When bis(N,N'-diisopropylacetamidinato)manganese adsorbed on a full inhibitor layer of aniline (bound by aniline → C6H6N* + ½ H2; 4.5 per nm²) on pristine (100) surface of TiN (1.78 nm² cell) is calculated with r2SCAN+rVV10, the shortest distance from the molecule's H to an inhibitor's H is 2.13 Å, the height of the precursor's Mn above the undisturbed layer's top heavy atom is 4.3 Å and the net Bader charge of the adsorbed molecule is -0.01 e.
We ran r2SCAN+rVV10 on tetrakis(dimethylamido)hafnium adsorbed on a full inhibitor layer of octylphosphonic acid (bound by OctPO3H2 + OH* → PC8H17O3* + H* + H2O; 5.0 per nm²) on a-HfO2 with a surface OH coverage of 6.7 per nm² (1.19 nm² cell) (remark: one patch of a glass that a learned potential made; the reference layer relaxed to a lower form) and found that its shortest distance from the molecule's H to an inhibitor's H is 2.25 Å, its height of the precursor's Hf above the undisturbed layer's top heavy atom is 2.3 Å and its net Bader charge of the adsorbed molecule is 0.02 e.
We ran r2SCAN+rVV10 on (1,3-cyclohexadiene)(methylcyclopentadienyl)iridium adsorbed on a full inhibitor layer of aniline (bound by aniline → C6H6N* + ½ H2; 5.4 per nm²) on clean Cu(111) surface (1.48 nm² cell) and found that its shortest distance from the molecule's H to an inhibitor's H is 2.19 Å, its height of the precursor's Ir above the undisturbed layer's top heavy atom is 3.9 Å and its net Bader charge of the adsorbed molecule is 0.00 e.
When (cyclopentadienyl)tris(dimethylamido)hafnium adsorbed on a full inhibitor layer of (dimethylamino)dimethyl(octyl)silane (bound by SiMe2(nOct)(NMe2) → SiC11H26N* + CH3*; 1.3 per nm²) on clean W(110) surface (1.48 nm² cell) is calculated with r2SCAN+rVV10, the shortest distance from the molecule's H to an inhibitor's H is 2.17 Å, the height of the precursor's Hf above the undisturbed layer's top heavy atom is 0.4 Å and the net Bader charge of the adsorbed molecule is 0.01 e.
When (cyclopentadienyl)tris(dimethylamido)hafnium adsorbed on a full inhibitor layer of octylphosphonic acid (bound by OctPO3H2 + OH* → PC8H18O3* + H2O; 4.1 per nm²) on a-SiO2 with a surface OH coverage of 4.1 per nm² (1.45 nm² cell) is calculated with r2SCAN+rVV10 (remark: one patch of a glass that a learned potential made; the slab has a lower form), the shortest distance from the molecule's H to an inhibitor's H is 2.26 Å, the height of the precursor's Hf above the undisturbed layer's top heavy atom is 1.8 Å and the net Bader charge of the adsorbed molecule is 0.01 e.
We ran r2SCAN+rVV10 on tricarbonyl(trimethylenemethane)ruthenium adsorbed on a full inhibitor layer of diethyl sulfide (bound by Et2S → C2H5S* + C2H5*; 2.5 per nm²) on clean Ru(0001) surface (1.57 nm² cell) and found that its shortest distance from the molecule's H to an inhibitor's H is 2.28 Å, its height of the precursor's Ru above the undisturbed layer's top heavy atom is 2.2 Å and its net Bader charge of the adsorbed molecule is -0.02 e.
We ran r2SCAN+rVV10 on tetrakis(dimethylamido)hafnium adsorbed on a full inhibitor layer of butanethiol (bound by BuSH → C4H9S* + ½ H2; 6.5 per nm²) on bare NiAl(110) (0.92 nm² cell) (remark: crowded by its periodic images) and found that its shortest distance from the molecule's H to an inhibitor's H is 2.12 Å, its height of the precursor's Hf above the undisturbed layer's top heavy atom is 4.0 Å and its net Bader charge of the adsorbed molecule is 0.01 e.
When bis(ethylcyclopentadienyl)ruthenium adsorbed on a full inhibitor layer of butanethiol (bound by BuSH → C4H9S* + ½ H2; 7.0 per nm²), less one molecule per cell, on clean Rh(111) surface (0.99 nm² cell) is calculated with r2SCAN+rVV10 (remark: r2SCAN+rVV10's magnetism here may be an artefact; the reference layer relaxed to a lower form), the shortest distance from the molecule's H to an inhibitor's H is 2.20 Å, the height of the precursor's Ru above the undisturbed layer's top heavy atom is 3.1 Å and the net Bader charge of the adsorbed molecule is 0.02 e.